DFT results

| Compound | Space group | Functional | Cell volume per atom [Å³ per atom] |
|---|---|---|---|
| triclinic AgC2SeSO6F6 | P1 | r²SCAN+D3(BJ) | 14.1 |